CuNbO3 (P-1) was studied in r2SCAN, where its 3d orbital population per Cu atom (occupied states) equals 9.6, its centroid of the occupied Cu 3d PDOS (E_VBM = 0) equals -1.03 eV, its 4d orbital population per Nb atom (occupied states) equals 2.6, its centroid of the occupied Nb 4d PDOS (E_VBM = 0) equals -5.63 eV, its 2p orbital population per O atom (occupied states) equals 4.9 and its centroid of the occupied O 2p PDOS (E_VBM = 0) equals -4.81 eV.
Tl2ZnSnS4 (I-42m) was studied in r2SCAN+rVV10, where its volume per atom equals 24 Å³ per atom.
Sc2Au8Al (Immm) was studied in r2SCAN, where its imaginary dielectric function ε2 (interband only) at 0.5 eV equals 46, its imaginary dielectric function ε2 (interband only) at 0.75 eV equals 39, its imaginary dielectric function ε2 (interband only) at 1 eV equals 48, its imaginary dielectric function ε2 (interband only) at 1.25 eV equals 33, its imaginary dielectric function ε2 (interband only) at 1.5 eV equals 27 and its imaginary dielectric function ε2 (interband only) at 2 eV equals 21.
La2CCl (R-3m) was studied in r2SCAN, where its density of states at the Fermi energy equals 0.41 per eV per atom.
Within r2SCAN+rVV10, PbCeAg2Br8 (P-1) is found to have an average Bader volume per Ag atom of 23.0 Å³, an average Bader volume per Pb atom of 25.4 Å³, an average Bader volume per Ce atom of 18.9 Å³ and an average Bader volume per Br atom of 36.0 Å³.
Within r2SCAN+rVV10 shifted to the HSE06 gap, LiLaTe2 (Pmmn) is found to have a calculated absorption onset relative to the band gap of 0.33 eV, an energy at which direct absorption first reaches 10 per micrometre of 2.71 eV, an α_dir(589 nm) of 3.8 per μm and a photovoltaic efficiency limit of a 0.5 μm film from direct optical transitions of 23.1 %.
Ti6Mo5Ni (Cmmm) was studied in r2SCAN, where its maximum ρλ over the transport axes equals 12.2 ×10⁻¹⁶ Ω m².
CsKNpF6 (P-31c) was studied in r2SCAN+U, where its 5p orbital population per Cs atom (occupied states) equals 6.0, its centroid of the occupied Cs 5p PDOS (E_VBM = 0) equals -6.66 eV, its 3p orbital population per K atom (occupied states) equals 6.0, its centroid of the occupied K 3p PDOS (E_VBM = 0) equals -11.83 eV, its 6d orbital population per Np atom (occupied states) equals 1.2 and its centroid of the occupied Np 6d PDOS (E_VBM = 0) equals -4.22 eV.